DFT results

With r²SCAN ΔSCF on r²SCAN+rVV10 geometries, we obtain for a Cl atom (in AlCl2; bonded to Al, and to Ru of the surface) of reacted AlCl3 (split into AlCl2 (on Ru) and Cl (on Al and Ru)) on bare RuAl(110) surface (coverage = 1.00/nm2) (remark: not checked against measurements; other products may be lower) a core-level Cl 2p3/2 binding-energy shift (relative to Cl bonded to Al in gaseous AlCl3, after adding the adsorbate-free surface's work function) of -3.00 eV, an initial-state part of the Cl 2p3/2 shift (relative to Cl bonded to Al in gaseous AlCl3, after adding the adsorbate-free surface's work function) of -0.03 eV and a final-state (screening) part of the Cl 2p3/2 shift (relative to Cl bonded to Al in gaseous AlCl3, after adding the adsorbate-free surface's work function) of -2.97 eV.
Calculations on a Cl atom (bonded to Hf; accepting an H bond from O; one of 4 alike) of intact adsorbed HfCl4 on hydroxylated α-Al₂O₃(0001) surface with 15.3 bridging OH groups per nm² (coverage = 0.73/nm2) with PBEsol ΔSCF on r²SCAN+rVV10 geometries (remark: not checked against measurements) yield a core-level Cl 2p3/2 binding-energy shift (relative to Cl bonded to Hf in gaseous HfCl4) of -3.94 eV.
With PBEsol ΔSCF on r²SCAN+rVV10 geometries, we obtain for a Cl atom (bonded to H, and to Ir of the surface; donating an H bond to O) of intact adsorbed HCl on p(2×2)-O/Ir(111) (0.25 ML, fcc hollow) (coverage = 0.98/nm2) (remark: not checked against measurements; at best metastable, as a reacted form is lower) a core-level Cl 2p3/2 binding-energy shift (relative to Cl bonded to H in gaseous HCl, after adding the adsorbate-free surface's work function) of -1.54 eV.
With PBEsol ΔSCF on r²SCAN+rVV10 geometries, we obtain for a Cl atom (bonded to Al, and to Si of the surface; one of 2 alike) of intact adsorbed AlCl3 on β-Si₃N₄ (0001) surface without adsorbates (coverage = 0.67/nm2) (remark: not checked against measurements; the surface is metastable, as it has a lower form; at best metastable, as a reacted form is lower) a core-level Cl 2p3/2 binding-energy shift (relative to Cl bonded to Al in gaseous AlCl3) of -0.09 eV.
Calculations on a Cl atom (bonded to 3 Ru of the surface; one of 2 alike) of the adsorbed product of the step MoCl4* → MoCl3* + Cl* (earlier: MoCl5 dissociates at its bond to Cl) on adsorbate-free Ru(0001) (coverage = 0.99/nm2) with PBEsol ΔSCF on r²SCAN+rVV10 geometries (remark: not checked against measurements; the product may have lower forms) yield a core-level Cl 2p3/2 binding-energy shift (relative to Cl bonded to H in gaseous HCl, after adding the adsorbate-free surface's work function) of -3.34 eV.
Calculations on a Cl atom (in Cl3H2MoN; bonded to Mo; one of 2 alike) of the adsorbed product of the step O-MoCl4* + NH3 → O-MoCl3(NH2)* + HCl (earlier: MoCl5 binds at O-H and loses Cl as HCl) on α-cristobalite SiO₂(101) surface with 4.9 single silanol groups per nm² (coverage = 0.61/nm2) with HSE06 ΔSCF on r²SCAN+rVV10 geometries (remark: not checked against measurements; the product may have lower forms) yield a core-level Cl 2p3/2 binding-energy shift (relative to Cl bonded to H in gaseous HCl) of -2.22 eV.
With PBEsol ΔSCF on r²SCAN+rVV10 geometries, we obtain for a Cl atom (bonded to Ta) of intact adsorbed TaCl5 on bare TiN(100) (coverage 0.86 per nm²) (remark: not checked against measurements; a charge-transfer final state, so the main line may lie higher) a core-level Cl 2p3/2 binding-energy shift (relative to Cl bonded to Ta in gaseous TaCl5, 2.27 Å from its heavy neighbour, after adding the adsorbate-free surface's work function) of -5.33 eV.
With r²SCAN ΔSCF on r²SCAN+rVV10 geometries, we obtain for a Cl atom (in AlCl2; bonded to Al; Cl-Al 2.08 Å) of reacted AlCl3 (split into AlCl2 (on O) and Cl (on Mo)) on half-monolayer (2×1) phase of O in triply coordinated sites on Mo(110) (coverage = 0.89/nm2) (remark: not checked against measurements; other products may be lower) a core-level Cl 2p3/2 binding-energy shift (relative to Cl bonded to Al in gaseous AlCl3, after adding the adsorbate-free surface's work function) of -2.18 eV, an initial-state part of the Cl 2p3/2 shift (relative to Cl bonded to Al in gaseous AlCl3, after adding the adsorbate-free surface's work function) of -0.56 eV and a final-state (screening) part of the Cl 2p3/2 shift (relative to Cl bonded to Al in gaseous AlCl3, after adding the adsorbate-free surface's work function) of -1.62 eV.